Computed values

a-Al0.7Ta0.3O1.8/GaN by r²SCAN with hybrid band edges (remark: a learned potential made the glass) => hole barrier 1.29 eV
NbAs(101)/InAs(110) Schottky contact by r²SCAN+rVV10 with HSE06 band edges (remark: this method failed a lab check: a barrier's change between two metals on one substrate) => electron barrier -0.330 eV, hole barrier 0.621 eV
W(110)/TiAl-terminated antiperovskite-structured Ti3AlC(001) by r²SCAN+rVV10 => work of separation 4.06 J/m², work of adhesion (at most twice the metal's surface energy) 4.06 J/m², contact angle 87.8 degrees, spacing 2.18 Å
1L-PtTeS/1L-Mo0.75W0.25S2 by HSE06 with r²SCAN's spin-orbit shift => calculated lower sheet's gap 2.06 eV, calculated upper sheet's gap 1.23 eV
CuInS2(110) on a TbNiSb(110) substrate by r²SCAN+rVV10 => work of separation 1.45 J/m², shortest distance across 2.28 Å, interface dipole 1.23 eV
Fm-3m Cu(111) on P63mc ZnO(0001)A by r²SCAN+rVV10 => shortest distance across 1.96 Å, interface dipole -0.238 eV
K0.5Ag0.5NbO3/KTa0.5Sb0.5O3 heterojunction grown on SrTiO3(001) by a dielectric-dependent hybrid+SOC (remark: this method failed a lab check: barrier for electrons) => electron barrier from the first layer into the second 1.80 eV
Cmc21 Bi2SiO5(100) on Pbcn Rh2O3(100) by r²SCAN+rVV10 with HSE06 band edges => valence offset (film less substrate) -1.12 eV, conduction offset (film less substrate) 0.0577 eV
MoTeS on MoTe2 by r²SCAN+rVV10 => binding energy 17.9 meV/Å², spacing 3.57 Å, interface dipole 0.211 eV
Ti(0001)/trigonal La2O3(0001) Schottky contact by r²SCAN+rVV10 with HSE06 band edges (remark: this method failed a lab check: a barrier's change between two metals on one substrate) => electron barrier 0.901 eV, hole barrier 4.37 eV
P63/mmc Hf2S(0001) on P4/nmm CaHI(001) by r²SCAN+rVV10 (remark: this method failed a lab check: work of separation) => work of separation 0.559 J/m²
AlGaN (31.25% Al)/AlGaN (87.5% Al) heterojunction grown on AlN(0001) by HSE06+SOC => electron barrier from the first layer into the second 0.794 eV, calculated first layer's gap 3.97 eV, calculated second layer's gap 5.33 eV
ThN(100) on a Ca4Bi2O(001) substrate by r²SCAN+rVV10 => shortest distance across 2.40 Å, interface dipole -0.110 eV
Cr/CdZnTe2(001) by r2SCAN meta-GGA => interface energy 2.10 J/m²
Cd0.3125Mg0.6875S/In0.1875Al0.25Ga0.5625As on Ge(110) by HSE06+SOC => hole barrier from the first layer into the second -2.12 eV, calculated first layer's gap 3.52 eV, calculated second layer's gap 1.44 eV
AlInAs2(100) [zincblende (110)]/hexagonal BN(0001) interface by r²SCAN+rVV10 with HSE06 band edges => valence offset (film less substrate) 1.47 eV, conduction offset (film less substrate) -2.65 eV
Fm-3m Au(110) on Cmcm BaCu4S3(011), fit 2 by r²SCAN+rVV10 => shortest distance across 2.46 Å, interface dipole 0.588 eV
1L-MgI2/1L-MoSeS by r²SCAN+rVV10 => binding energy 12.3 meV/Å², spacing 3.56 Å, interface dipole -0.131 eV
ZrRu(110)/Si2N2O(010) Schottky contact by r²SCAN+rVV10 with HSE06 band edges (remark: this method failed a lab check: a barrier's change between two metals on one substrate) => electron barrier 3.27 eV, hole barrier 3.38 eV
P42/m PdS(001) on Fm-3m SnTe(100) by r²SCAN+rVV10 => work of separation 1.21 J/m², shortest distance across 2.56 Å, interface dipole 0.797 eV
Fm-3m Au(111) on Cmcm Ta3N5(001) by r²SCAN+rVV10 (remark: this method failed a lab check: work of separation) => work of separation 1.37 J/m²
SmSF(001)/Lu2WO6(100) interface by r²SCAN+rVV10 with HSE06 band edges (remark: 4f levels left out) => valence offset (film less substrate) 1.56 eV, conduction offset (film less substrate) -1.15 eV
Au(111) on a Tl2O(0001) substrate, fit 2 by r²SCAN+rVV10 => shortest distance across 2.82 Å, interface dipole 1.19 eV
1L-BiOCl/1L-Sb2Te3 by r²SCAN+rVV10 with HSE06 band edges (remark: this method failed a lab check: barrier for holes) => hole barrier from the lower sheet into the upper 3.00 eV
Au(111) on a KAgO(101) substrate by r²SCAN+rVV10 (remark: this method failed a lab check: work of separation) => work of separation 0.635 J/m²
BaSiN2(010) on a cubic ZnS(110) substrate by r²SCAN+rVV10 => work of separation 0.335 J/m², shortest distance across 3.37 Å, interface dipole -1.92 eV
R3m InSe(0001) on C2/c SrAl4O7(100) by r²SCAN+rVV10 => work of separation 0.297 J/m², shortest distance across 2.94 Å, interface dipole 0.231 eV
BaPdS2(010) on a CuInSe2(101) substrate, fit 2 by r²SCAN+rVV10 => work of separation 0.669 J/m², shortest distance across 2.20 Å, interface dipole -1.80 eV
Nb(110)/TaN-terminated ε-Fe2N-structured Ta2N(11−21) by r²SCAN+rVV10 => work of separation 4.21 J/m², work of adhesion (at most twice the metal's surface energy) 4.21 J/m², contact angle 45.6 degrees, spacing 2.19 Å
c-BN(100)/ZnP2(001) interface by r²SCAN+rVV10 with HSE06 band edges => valence offset (film less substrate) -2.12 eV, conduction offset (film less substrate) 1.55 eV
Sr(0001) on a BaAg5(10-10) substrate by r²SCAN+rVV10 => work of separation 1.64 J/m², shortest distance across 3.14 Å, contact potential -1.26 eV
LaSF(001)/hexagonal CdS(10-10) interface by r²SCAN+rVV10 with HSE06 band edges => valence offset (film less substrate) -0.658 eV, conduction offset (film less substrate) -0.496 eV